NiTaO4 (P2/c), at 600 K by r2SCAN+U → cubic anharmonic force as a percentage of the harmonic force at classical thermal displacements 22, four-phonon share of heat-carrying phonon scattering in per cent 6, percentage of lattice thermal conductivity from wave-like tunnelling 14
Ge3O4 (P42/mbc), at 600 K by r2SCAN → phononic part of the thermal conductivity 4.6 W/m·K, lattice contribution to thermal conductivity in the isotopically pure limit 4.7 W/m·K, κ_lat (grain size 100 nm) 3.3 W/m·K, lattice thermal diffusivity 1.6 mm²/s, C_V 2.96 MJ/(m³ K), heat-capacity-weighted anharmonic linewidth (% of frequency) 4.3
InSbSe3 (Pnma, #62) by r2SCAN and r2SCAN+rVV10 → highest polar longitudinal optical phonon frequency 223 cm^-1
Sr5CaO6 (C2/m, #12) by r2SCAN → static ε_r 17.8
Cs2Mo3O10 (C2/c, #15) by r2SCAN → energy above the hull (EAH) 0.0 meV per atom, cohesive energy 5.33 eV/atom, ρ_calc 4.05 g/cm³
IrGeP (Pmn21, #31), at T = 300 K by r2SCAN → phonon frequency below which 50% of the heat is carried 83 cm^-1, phonon frequency below which 90% of the heat is carried 156 cm^-1
HfSnS3 (Pnma, #62), hole carriers by HSE06 with spin–orbit coupling → thermopower at 600 K for a doping level of 1e+18 cm⁻³ 583 uV/K, thermopower at 600 K for a doping level of 1e+19 cm⁻³ 385 uV/K, thermopower at 600 K for a doping level of 1e+20 cm⁻³ 196 uV/K, thermopower at 600 K for a doping level of 1e+21 cm⁻³ 52 uV/K
SrGa2O4 (P21/c, #14) by HSE06 → optical dielectric constant 3.03, index of refraction (n) 1.74, birefringence 0.037, sub-gap reflectivity R 0.073, electronic polarizability 9.69 Å³ per formula unit